Calculated properties

Compound & Space group & Case & Functional & Remark & Result \\
\hline
monoclinic Ir$_{2}$CoGe$_{4}$ & C2/m, No. 12 & (110) facet, film thickness 9.8 Å & LDA & - & electronic DOS in a window of about ±0.2 eV centered on the Fermi energy 0.610 states/eV per atom \\
tetragonal CoPtNi$_{2}$ & I4/mmm, No. 139 & (100) facet, film thickness 7.2 Å & optB88-vdW & - & electronic DOS in a window of about ±0.2 eV centered on the Fermi energy 1.496 states/eV per atom; spin polarisation in the vicinity of the Fermi level -75.33 %; maximum spin magnetic moment on a single atom 1.925 μ_B \\
hexagonal Sc$_{3}$RhPd$_{2}$Ga$_{3}$ & P-62m, No. 189 & (10-10) facet, film thickness 6.3 Å & PBEsol & - & electronic DOS in a window of about ±0.2 eV centered on the Fermi energy 0.910 states/eV per atom \\
hexagonal Pd$_{6}$SnTe$_{2}$ & P-62m, No. 189 & (10-10) facet, film thickness 6.4 Å & PBEsol & - & electronic DOS in a window of about ±0.2 eV centered on the Fermi energy 0.525 states/eV per atom \\
trigonal Y$_{3}$Sb$_{2}$Se & P-3m1, No. 164 & (11-20) facet, film thickness 4.2 Å & N12 & - & electronic DOS in a window of about ±0.2 eV centered on the Fermi energy 0.519 states/eV per atom \\
Mg2Pd4In3 & P-3m1 & - & PBEsol & - & electronic DOS in a window of about ±0.2 eV centered on the Fermi energy 0.376 states/eV per atom \\
orthorhombic Co$_{2}$PtNi$_{3}$ & Amm2, No. 38 & (010) facet, film thickness 5.1 Å & PBEsol & - & electronic DOS in a window of about ±0.2 eV centered on the Fermi energy 1.493 states/eV per atom; spin polarisation in the vicinity of the Fermi level -78.30 %; maximum spin magnetic moment on a single atom 2.007 μ_B \\
InSbTe3 & P2/m & sheet, 1 layer & rev-vdW-DF2 & doubtful: the k-mesh, or the interpolation on it, may be too coarse & electronic DOS in a window of about ±0.2 eV centered on the Fermi energy 0.489 states/eV per atom \\
hexagonal Cu$_{3}$Sn & P6$_{3}$/mmc, No. 194 & (11-20) facet, film thickness 8.2 Å & PBEsol & - & electronic DOS in a window of about ±0.2 eV centered on the Fermi energy 0.417 states/eV per atom \\
rhombohedral Ti$_{2}$GaC & R3m, No. 160 & (11-20) facet, film thickness 4.6 Å & HSE06 & - & electronic DOS in a window of about ±0.2 eV centered on the Fermi energy 0.529 states/eV per atom \\
tetragonal W$_{2}$RuNi & I4/mmm, No. 139 & (100) facet, film thickness 5.7 Å & PBEsol & - & electronic DOS in a window of about ±0.2 eV centered on the Fermi energy 1.002 states/eV per atom \\
tetragonal Ca$_{2}$Mg$_{5}$Y & I4/mmm, No. 139 & (100) facet, film thickness 13.3 Å & r2SCAN+D3(BJ)-ATM & doubtful & electronic DOS in a window of about ±0.2 eV centered on the Fermi energy 0.660 states/eV per atom \\
tetragonal U$_{2}$O$_{2}$Te & I4/mmm, No. 139 & - & PBEsol+SOC & doubtful & electronic DOS in a window of about ±0.2 eV centered on the Fermi energy 1.744 states/eV per atom \\
Y3NiIn3Sn2 & P-62m & (10-10) surface, 6.5 Å film & r²SCAN & - & electronic DOS in a window of about ±0.2 eV centered on the Fermi energy 0.496 states/eV per atom \\
AuGeP2 & I-42d & (110) surface, 3.9 Å film & PBEsol & - & electronic DOS in a window of about ±0.2 eV centered on the Fermi energy 0.649 states/eV per atom \\
MgPtIn & - & (110)-cut slab, ≈11-Å-thick layer & PBEsol & - & electronic DOS in a window of about ±0.2 eV centered on the Fermi energy 0.485 states/eV per atom \\
cubic ordered Mg$_{0.5}$Zn$_{0.5}$Sc & Fm-3m, No. 225 & - & BLYP & - & electronic DOS in a window of about ±0.2 eV centered on the Fermi energy 1.080 states/eV per atom; ⟨v$_{F}$⟩ 2.388 10⁵ m/s \\
CaPtSi & Pnma & (010) surface, 6.5 Å film & rev-vdW-DF2 & - & electronic DOS in a window of about ±0.2 eV centered on the Fermi energy 0.511 states/eV per atom \\
orthorhombic ordered W$_{0.25}$Mo$_{0.75}$C & Pmn2$_{1}$, No. 31 & (100) facet, film thickness 4.3 Å & PBEsol & - & electronic DOS in a window of about ±0.2 eV centered on the Fermi energy 0.693 states/eV per atom \\
BaAg$_{2}$GaGe & - & (100)-cut slab, ~9 Å thick, indexed on the ordered crystal's axes, outermost Ag replaced by Zn & HSE06 & doubtful & electronic DOS in a window of about ±0.2 eV centered on the Fermi energy 0.450 states/eV per atom \\
monoclinic MgZr$_{2}$ & C2/m, No. 12 & (10-11) facet, film thickness 5.5 Å & PBEsol & - & electronic DOS in a window of about ±0.2 eV centered on the Fermi energy 0.998 states/eV per atom \\
tetragonal BaFeP & P4/nmm, No. 129 & - & PBEsol & - & electronic DOS in a window of about ±0.2 eV centered on the Fermi energy 0.808 states/eV per atom \\
SrCuS2 & Cmcm & (001) surface, 6.8 Å film & r²SCAN & - & electronic DOS in a window of about ±0.2 eV centered on the Fermi energy 0.861 states/eV per atom \\
tetragonal TaNb$_{2}$Si$_{2}$ & P4/mbm, No. 127 & (100) facet, film thickness 6.7 Å & MS-B86bl & - & electronic DOS in a window of about ±0.2 eV centered on the Fermi energy 0.936 states/eV per atom \\
tetragonal BaZn$_{2}$AlSn & I4mm, No. 107 & (100) facet, film thickness 9.2 Å & r2SCAN+D3(BJ)+SOC & - & electronic DOS in a window of about ±0.2 eV centered on the Fermi energy 0.417 states/eV per atom \\
monoclinic Ag$_{8}$In$_{3}$ & C2/m, No. 12 & (100) facet, film thickness 4.5 Å & LDA & - & electronic DOS in a window of about ±0.2 eV centered on the Fermi energy 0.383 states/eV per atom \\
orthorhombic V$_{3}$Cu & Cmmm, No. 65 & (010) facet, film thickness 3.9 Å & vdW-DF-C09 & - & electronic DOS in a window of about ±0.2 eV centered on the Fermi energy 1.245 states/eV per atom \\
Mg3RhCu2 & P4/mmm & (110) surface, 11.1 Å film & v2-sregTM & doubtful & electronic DOS in a window of about ±0.2 eV centered on the Fermi energy 0.482 states/eV per atom \\
cubic BaPdSn & P2$_{1}$3, No. 198 & (001) facet, film thickness 7.1 Å & r²SCAN & - & electronic DOS in a window of about ±0.2 eV centered on the Fermi energy 0.740 states/eV per atom \\
TiSiGe & Fdd2 & - & PBEsol & - & electronic DOS in a window of about ±0.2 eV centered on the Fermi energy 0.367 states/eV per atom \\
tetragonal MoIr & P4/mmm, No. 123 & (110) facet, film thickness 9.7 Å & r2SCAN+D3(BJ)-ATM & - & electronic DOS in a window of about ±0.2 eV centered on the Fermi energy 0.879 states/eV per atom \\
orthorhombic LaPdGe$_{2}$ & Cmcm, No. 63 & - & r²SCAN & - & electronic DOS in a window of about ±0.2 eV centered on the Fermi energy 0.365 states/eV per atom \\